Compound	Symmetry	Case	Method	Remark	Result	experiment
L12 FePt3	Pm-3m	+3% uniaxial strain along [110], other dimensions held	TPSS	not the ground state	near-Fermi-level density of states (DOS, window half-width ≈ 0.2 eV) 1.022 states/eV per atom; average electron speed at the Fermi level 3.335 10⁵ m/s; spin polarization P close to the Fermi level -35.37 %; maximum site-projected spin moment 3.304 μ_B	unstrained FePt3 (Pm-3m): ordered moment 3.3 μB (for Fe)
ZnSbSe	Pmn21	-	LDA	-	volume per atom 22.2 A^3/atom	-